Computed values

r2SCAN gives hexagonal GaN (P63mc) with Sn substituting for 6.25% of the Ga atoms (2.7×10²¹ cm⁻³) (periodic neutral impurities, r2SCAN lattice of the undoped host, spin-orbit coupling neglected) (remark: not checked against measurements) a ΔE_VBM (doped minus undoped, host cores aligned) of -0.075 eV, a spectral weight retained by the valence band edge of 96 %, an atom-projected weight of Sn at the valence band edge E_V of 0.7 %, a host-core-aligned shift of the conduction band minimum (CBM) with doping of -0.326 eV, a spectral weight retained by the conduction band edge of 95 % and a projection of the CBM state onto Sn of 7.0 %.

HSE06 on r2SCAN geometries predicts that P-site-doped InP (F-43m) with 7.3×10²⁰ Te atoms per cm³ (3.7% of that sublattice) (periodic impurity array (q = 0), undoped r2SCAN+rVV10 latt. params., w/o SOC) (remark: not checked against measurements) has a ΔE_VBM (doped minus undoped, host cores aligned) of -0.050 eV, a spectral weight retained by the valence band edge of 99 %, an atom-projected weight of Te at the valence band edge E_V of 3.4 %, a host-core-aligned shift of the conduction band minimum (CBM) with doping of -0.064 eV, a spectral weight retained by the conduction band edge of 98 % and a projection of the CBM state onto Te of 0.9 %.

r2SCAN on r2SCAN+rVV10 geometries predicts that 2H-MoTe2 (space group P63/mmc) with Ta replacing 3.12% of the Mo atoms (4.1×10²⁰ cm⁻³) (bulk layered structure, periodically repeated neutral impurities, r2SCAN+rVV10 lattice of the pure host, spin-orbit coupling not included) (remark: not checked against measurements) has a ΔE_VBM (doped minus undoped, host cores aligned) of 0.037 eV, a spectral weight retained by the valence band edge of 96 %, an atom-projected weight of Ta at the valence band edge E_V of 2.5 %, a host-core-aligned shift of the conduction band minimum (CBM) with doping of 0.021 eV, a spectral weight retained by the conduction band edge of 98 % and a projection of the CBM state onto Ta of 0.7 %.

TASK on r2SCAN geometries gives 3C-SiC:P (F-43m, 0.926% of Si sites, [P] = 4.5×10²⁰ cm⁻³) (periodic neutral impurities, r2SCAN lattice of the undoped host, spin-orbit coupling neglected) (remark: not checked against measurements) a ΔE_VBM (doped minus undoped, host cores aligned) of -0.014 eV, a spectral weight retained by the valence band edge of 99 %, an atom-projected weight of P at the valence band edge E_V of 0.2 %, a host-core-aligned shift of the conduction band minimum (CBM) with doping of -0.034 eV, a spectral weight retained by the conduction band edge of 99 % and a projection of the CBM state onto P of 1.6 %.

r2SCAN gives ZnO (P63mc) with Ga on 6.25% of the Zn sites (2.6×10²¹ cm⁻³) (periodic array of neutral dopants, at the undoped r2SCAN lattice, no spin-orbit coupling) (remark: not checked against measurements) a ΔE_VBM (doped minus undoped, host cores aligned) of -0.036 eV, a spectral weight retained by the valence band edge of 81 %, an atom-projected weight of Ga at the valence band edge E_V of 0.1 %, a host-core-aligned shift of the conduction band minimum (CBM) with doping of -0.222 eV, a spectral weight retained by the conduction band edge of 97 % and a projection of the CBM state onto Ga of 5.9 %.

r2SCAN gives Ge (Fd-3m) doped with 1.56 at.% substitutional Si (6.8×10²⁰ cm⁻³) (neutral dopants in a periodic supercell, undoped r2SCAN lattice parameters, without SOC, CBM taken at L) (remark: not checked against measurements) a ΔE_VBM (doped minus undoped, host cores aligned) of -0.010 eV, a spectral weight retained by the valence band edge of 100 %, an atom-projected weight of Si at the valence band edge E_V of 0.9 %, a host-core-aligned shift of the conduction band minimum (CBM) with doping of 0.003 eV, a spectral weight retained by the conduction band edge of 100 % and a projection of the CBM state onto Si of 1.5 %.

LAK on r2SCAN geometries predicts that hexagonal ZnO (P63mc) with S substituting for 2.78% of the O atoms (1.2×10²¹ cm⁻³) (periodic neutral impurities, r2SCAN lattice of the undoped host, spin-orbit coupling neglected) (remark: not checked against measurements) has a ΔE_VBM (doped minus undoped, host cores aligned) of 0.087 eV, a spectral weight retained by the valence band edge of 83 %, an atom-projected weight of S at the valence band edge E_V of 7.1 %, a host-core-aligned shift of the conduction band minimum (CBM) with doping of 0.103 eV, a spectral weight retained by the conduction band edge of 97 % and a projection of the CBM state onto S of 1.3 %.

HSE06 on r2SCAN geometries gives ZnO (P63mc) with Br on 2.78% of the O sites (1.2×10²¹ cm⁻³) (periodic array of neutral dopants, at the undoped r2SCAN lattice, no spin-orbit coupling) (remark: not checked against measurements) a ΔE_VBM (doped minus undoped, host cores aligned) of -0.004 eV, a spectral weight retained by the valence band edge of 93 %, an atom-projected weight of Br at the valence band edge E_V of 0.7 %, a host-core-aligned shift of the conduction band minimum (CBM) with doping of -0.108 eV, a spectral weight retained by the conduction band edge of 97 % and a projection of the CBM state onto Br of 1.0 %.

HSE06 on r2SCAN geometries predicts that c-Ge (Fd-3m) containing 1.4×10²¹ Sn atoms per cm³ on lattice sites (3.12 at.%) (neutral dopants in a periodic supercell, undoped r2SCAN lattice parameters, without SOC, CBM taken at L) (remark: not checked against measurements) has a ΔE_VBM (doped minus undoped, host cores aligned) of 0.037 eV, a spectral weight retained by the valence band edge of 98 %, an atom-projected weight of Sn at the valence band edge E_V of 4.5 %, a host-core-aligned shift of the conduction band minimum (CBM) with doping of 0.038 eV, a spectral weight retained by the conduction band edge of 97 % and a projection of the CBM state onto Sn of 2.4 %.

r2SCAN gives β-Ga2O3:Nb (C2/m) with [Nb] = 1.6×10²¹ cm⁻³ (4.17% of the Ga sites) (periodically repeated neutral dopants, site with 6 O neighbors and point symmetry m, r2SCAN lattice constants of the pristine host, no SOC) (remark: not checked against measurements; dopant states pin the Fermi level, so the carrier count is an estimate) a ΔE_VBM (doped minus undoped, host cores aligned) of -0.055 eV, a spectral weight retained by the valence band edge of 97 %, an atom-projected weight of Nb at the valence band edge E_V of 0.1 %, a valence band edge spin splitting (minority minus majority) of 0.005 eV, a host-core-aligned shift of the conduction band minimum (CBM) with doping of 0.079 eV and a spectral weight retained by the conduction band edge of 72 %.

r2SCAN predicts that 3C-SiC:Ge (F-43m, [Ge] = 3.0×10²¹ cm⁻³, 6.25% of C sites) (periodic neutral impurities, r2SCAN lattice of the undoped host, spin-orbit coupling neglected) (remark: not checked against measurements) has a ΔE_VBM (doped minus undoped, host cores aligned) of 0.661 eV, a spectral weight retained by the valence band edge of 56 % and an atom-projected weight of Ge at the valence band edge E_V of 24 %.

HSE06 on r2SCAN geometries gives 3C-SiC (F-43m) with As on 6.25% of the C sites (3.0×10²¹ cm⁻³) (periodic array of neutral dopants, at the undoped r2SCAN lattice, no spin-orbit coupling) (remark: not checked against measurements) a ΔE_VBM (doped minus undoped, host cores aligned) of 0.150 eV, a spectral weight retained by the valence band edge of 83 %, an atom-projected weight of As at the valence band edge E_V of 14 %, a host-core-aligned shift of the conduction band minimum (CBM) with doping of -0.283 eV, a spectral weight retained by the conduction band edge of 98 % and a projection of the CBM state onto As of 4.2 %.

r2SCAN predicts that R3m InGaZnO4 with 11.1% of the In atoms replaced by Ge (1.4×10²¹ cm⁻³) (crystal with separate Ga and Zn layers, neutral dopants in a periodic supercell, undoped r2SCAN lattice parameters, without SOC) (remark: not checked against measurements) has a ΔE_VBM (doped minus undoped, host cores aligned) of 0.015 eV, a spectral weight retained by the valence band edge of 98 %, an atom-projected weight of Ge at the valence band edge E_V of 0.0 %, a host-core-aligned shift of the conduction band minimum (CBM) with doping of -0.168 eV, a spectral weight retained by the conduction band edge of 97 % and a projection of the CBM state onto Ge of 3.8 %.

LAK on r2SCAN geometries gives Ge (Fd-3m) doped with 0.463 at.% substitutional N (2.0×10²⁰ cm⁻³) (neutral dopants in a periodic supercell, undoped r2SCAN lattice parameters, without SOC, CBM taken at L) (remark: not checked against measurements) a ΔE_VBM (doped minus undoped, host cores aligned) of -0.021 eV, a spectral weight retained by the valence band edge of 97 %, an atom-projected weight of N at the valence band edge E_V of 0.5 %, a valence band edge spin splitting (minority minus majority) of 0.003 eV, a host-core-aligned shift of the conduction band minimum (CBM) with doping of 0.023 eV and a spectral weight retained by the conduction band edge of 88 %.

HSE06 on r2SCAN geometries predicts that β-Ga2O3 (C2/m) with Cl on 5.56% of the O sites (3.2×10²¹ cm⁻³) (periodic array of neutral dopants, site beside 3 Ga (1 of them tetrahedral), at the undoped r2SCAN lattice, no spin-orbit coupling) (remark: not checked against measurements) has a ΔE_VBM (doped minus undoped, host cores aligned) of 0.024 eV, a spectral weight retained by the valence band edge of 87 %, an atom-projected weight of Cl at the valence band edge E_V of 9.1 %, a host-core-aligned shift of the conduction band minimum (CBM) with doping of -0.276 eV, a spectral weight retained by the conduction band edge of 94 % and a projection of the CBM state onto Cl of 2.1 %.

LAK on r2SCAN geometries gives As-site-doped GaAs (F-43m) with 8.1×10²⁰ Se atoms per cm³ (3.7% of that sublattice) (periodic neutral impurities, r2SCAN lattice of the undoped host, spin-orbit coupling neglected) (remark: not checked against measurements) a ΔE_VBM (doped minus undoped, host cores aligned) of -0.076 eV, a spectral weight retained by the valence band edge of 98 %, an atom-projected weight of Se at the valence band edge E_V of 1.6 %, a host-core-aligned shift of the conduction band minimum (CBM) with doping of -0.167 eV, a spectral weight retained by the conduction band edge of 80 % and a projection of the CBM state onto Se of 5.1 %.

r2SCAN gives Si (Fd-3m) doped with 0.463 at.% substitutional Ga (2.3×10²⁰ cm⁻³) (periodic neutral impurities, r2SCAN lattice of the undoped host, spin-orbit coupling neglected) (remark: not checked against measurements) a ΔE_VBM (doped minus undoped, host cores aligned) of 0.053 eV, a spectral weight retained by the valence band edge of 95 %, an atom-projected weight of Ga at the valence band edge E_V of 2.6 %, a host-core-aligned shift of the conduction band minimum (CBM) with doping of 0.018 eV, a spectral weight retained by the conduction band edge of 99 % and a projection of the CBM state onto Ga of 0.4 %.

r2SCAN predicts that In-site-doped InP (F-43m) with 7.3×10²⁰ C atoms per cm³ (3.7% of that sublattice) (periodic array of neutral dopants, at the undoped r2SCAN+rVV10 lattice, site symmetry 3m, no spin-orbit coupling) (remark: not checked against measurements; another form is close in energy, and other methods may prefer it) has a ΔE_VBM (doped minus undoped, host cores aligned) of 0.021 eV, a spectral weight retained by the valence band edge of 77 %, an atom-projected weight of C at the valence band edge E_V of 2.0 % and a valence band edge spin splitting (minority minus majority) of -0.098 eV.

TASK on r2SCAN geometries gives Si (Fd-3m) doped with 0.781 at.% substitutional Sb (3.9×10²⁰ cm⁻³) (periodic neutral impurities, r2SCAN lattice of the undoped host, spin-orbit coupling neglected) (remark: not checked against measurements) a ΔE_VBM (doped minus undoped, host cores aligned) of -0.022 eV, a spectral weight retained by the valence band edge of 100 %, an atom-projected weight of Sb at the valence band edge E_V of 1.4 %, a host-core-aligned shift of the conduction band minimum (CBM) with doping of -0.042 eV, a spectral weight retained by the conduction band edge of 98 % and a projection of the CBM state onto Sb of 2.9 %.

TASK on r2SCAN geometries predicts that hexagonal GaN (P63mc) with Si substituting for 2.78% of the Ga atoms (1.2×10²¹ cm⁻³) (periodic neutral impurities, r2SCAN lattice of the undoped host, spin-orbit coupling neglected) (remark: not checked against measurements) has a ΔE_VBM (doped minus undoped, host cores aligned) of -0.051 eV, a spectral weight retained by the valence band edge of 93 %, an atom-projected weight of Si at the valence band edge E_V of 0.2 %, a host-core-aligned shift of the conduction band minimum (CBM) with doping of -0.087 eV, a spectral weight retained by the conduction band edge of 99 % and a projection of the CBM state onto Si of 0.8 %.

r2SCAN gives Si3Ge (P-4m2) doped with tin to 2.5×10²⁰ cm⁻³ (2.08% of the germanium sites) (chemically ordered alloy, periodic neutral impurities, r2SCAN lattice of the undoped host, spin-orbit coupling neglected) (remark: not checked against measurements) a ΔE_VBM (doped minus undoped, host cores aligned) of 0.010 eV, a spectral weight retained by the valence band edge of 99 %, an atom-projected weight of Sn at the valence band edge E_V of 1.4 %, a host-core-aligned shift of the conduction band minimum (CBM) with doping of -0.001 eV, a spectral weight retained by the conduction band edge of 100 % and a projection of the CBM state onto Sn of 1.0 %.

LAK on r2SCAN geometries gives 3C-SiC:P (F-43m, [P] = 1.5×10²¹ cm⁻³, 3.12% of Si sites) (periodic neutral impurities, r2SCAN lattice of the undoped host, spin-orbit coupling neglected) (remark: not checked against measurements) a ΔE_VBM (doped minus undoped, host cores aligned) of -0.052 eV, a spectral weight retained by the valence band edge of 99 %, an atom-projected weight of P at the valence band edge E_V of 0.8 %, a host-core-aligned shift of the conduction band minimum (CBM) with doping of -0.096 eV, a spectral weight retained by the conduction band edge of 99 % and a projection of the CBM state onto P of 4.7 %.

TASK on r2SCAN geometries predicts that In2O3:Ta (Ia-3, 6.25% of In sites, [Ta] = 1.9×10²¹ cm⁻³) (neutral dopant in a periodic supercell, site coordinated by 6 O, undoped r2SCAN lattice parameters, site symmetry 2, without SOC) (remark: not checked against measurements; another form is close in energy, and other methods may prefer it; its carriers just fill a band of the ordered array, and might be free in a random alloy) has a ΔE_VBM (doped minus undoped, host cores aligned) of -0.192 eV, a spectral weight retained by the valence band edge of 84 %, an atom-projected weight of Ta at the valence band edge E_V of 0.2 %, a host-core-aligned shift of the conduction band minimum (CBM) with doping of -0.120 eV, a spectral weight retained by the conduction band edge of 97 % and a projection of the CBM state onto Ta of 1.6 %.

HSE06 on r2SCAN geometries predicts that 3C-SiC:Te (F-43m, [Te] = 1.5×10²¹ cm⁻³, 3.12% of C sites) (periodic neutral impurities, r2SCAN lattice of the undoped host, spin-orbit coupling neglected) (remark: not checked against measurements) has a ΔE_VBM (doped minus undoped, host cores aligned) of 0.064 eV, a spectral weight retained by the valence band edge of 87 %, an atom-projected weight of Te at the valence band edge E_V of 12 %, a host-core-aligned shift of the conduction band minimum (CBM) with doping of -0.276 eV, a spectral weight retained by the conduction band edge of 98 % and a projection of the CBM state onto Te of 4.3 %.

r2SCAN gives hexagonal ZnO (P63mc) with Sr substituting for 6.25% of the Zn atoms (2.6×10²¹ cm⁻³) (periodic neutral impurities, r2SCAN lattice of the undoped host, spin-orbit coupling neglected) (remark: not checked against measurements) a ΔE_VBM (doped minus undoped, host cores aligned) of 0.056 eV, a spectral weight retained by the valence band edge of 81 %, an atom-projected weight of Sr at the valence band edge E_V of 0.4 %, a host-core-aligned shift of the conduction band minimum (CBM) with doping of 0.166 eV, a spectral weight retained by the conduction band edge of 89 % and a projection of the CBM state onto Sr of 1.5 %.

LAK on r2SCAN geometries predicts that Sb-doped 4H-SiC (P6₃mc, 3.0×10²¹ cm⁻³, 6.25% of Si sites substituted) (dopants: neutral and periodic, site: quasi-cubic, neighbors: 4 C, lattice: undoped r2SCAN, site symmetry: 3m, SOC: off) (remark: not checked against measurements; another form is close in energy, and other methods may prefer it) has a ΔE_VBM (doped minus undoped, host cores aligned) of -0.096 eV, a spectral weight retained by the valence band edge of 97 %, an atom-projected weight of Sb at the valence band edge E_V of 3.1 %, a host-core-aligned shift of the conduction band minimum (CBM) with doping of -0.270 eV, a spectral weight retained by the conduction band edge of 97 % and a projection of the CBM state onto Sb of 18 %.

r2SCAN predicts that Ge-site-doped SiGe (F-43m) with 3.7×10²⁰ In atoms per cm³ (1.56% of that sublattice) (chemically ordered alloy, periodic neutral impurities, r2SCAN lattice of the undoped host, spin-orbit coupling neglected) (remark: not checked against measurements) has a ΔE_VBM (doped minus undoped, host cores aligned) of 0.106 eV, a spectral weight retained by the valence band edge of 89 %, an atom-projected weight of In at the valence band edge E_V of 4.6 %, a host-core-aligned shift of the conduction band minimum (CBM) with doping of 0.027 eV, a spectral weight retained by the conduction band edge of 99 % and a projection of the CBM state onto In of 0.5 %.

TASK on r2SCAN geometries gives tin-doped P6₃mc ZnO with 2.08% substitution on the zinc sublattice (8.8×10²⁰ dopant atoms/cm³) (periodic neutral impurities, r2SCAN lattice of the undoped host, spin-orbit coupling neglected) (remark: not checked against measurements) a ΔE_VBM (doped minus undoped, host cores aligned) of -0.011 eV, a spectral weight retained by the valence band edge of 96 % and an atom-projected weight of Sn at the valence band edge E_V of 0.1 %.

TASK on r2SCAN geometries predicts that 3C-SiC:P (F-43m, [P] = 1.5×10²¹ cm⁻³, 3.12% of C sites) (periodic neutral impurities, r2SCAN lattice of the undoped host, spin-orbit coupling neglected) (remark: not checked against measurements) has a ΔE_VBM (doped minus undoped, host cores aligned) of -0.006 eV, a spectral weight retained by the valence band edge of 97 %, an atom-projected weight of P at the valence band edge E_V of 4.6 %, a host-core-aligned shift of the conduction band minimum (CBM) with doping of -0.144 eV, a spectral weight retained by the conduction band edge of 99 % and a projection of the CBM state onto P of 3.2 %.

LAK on r2SCAN geometries gives Si3Ge (P-4m2) doped with carbon to 2.5×10²⁰ cm⁻³ (0.694% of the silicon sites) (ordered alloy, periodic array of neutral dopants, site beside 4 Si, at the undoped r2SCAN lattice, site symmetry -42m, no spin-orbit coupling) (remark: not checked against measurements; another form is close in energy, and other methods may prefer it) a ΔE_VBM (doped minus undoped, host cores aligned) of 0.001 eV, a spectral weight retained by the valence band edge of 98 %, an atom-projected weight of C at the valence band edge E_V of 0.4 %, a host-core-aligned shift of the conduction band minimum (CBM) with doping of -0.008 eV, a spectral weight retained by the conduction band edge of 99 % and a projection of the CBM state onto C of 0.0 %.

r2SCAN predicts that InGaZnO4 (R3m) doped with germanium to 7.7×10²⁰ atoms/cm³ (6.25% of the zinc sites) (crystal with separate Ga and Zn layers, neutral dopants in a periodic supercell, undoped r2SCAN lattice parameters, without SOC) (remark: not checked against measurements) has a ΔE_VBM (doped minus undoped, host cores aligned) of -0.067 eV, a spectral weight retained by the valence band edge of 82 %, an atom-projected weight of Ge at the valence band edge E_V of 0.0 %, a host-core-aligned shift of the conduction band minimum (CBM) with doping of -0.105 eV, a spectral weight retained by the conduction band edge of 98 % and a projection of the CBM state onto Ge of 1.2 %.

HSE06 on r2SCAN geometries predicts that hexagonal ZnO (P63mc) with I substituting for 2.78% of the O atoms (1.2×10²¹ cm⁻³) (periodic neutral impurities, r2SCAN lattice of the undoped host, spin-orbit coupling neglected) (remark: not checked against measurements) has a ΔE_VBM (doped minus undoped, host cores aligned) of 0.057 eV, a spectral weight retained by the valence band edge of 81 %, an atom-projected weight of I at the valence band edge E_V of 8.5 %, a host-core-aligned shift of the conduction band minimum (CBM) with doping of -0.094 eV, a spectral weight retained by the conduction band edge of 95 % and a projection of the CBM state onto I of 1.3 %.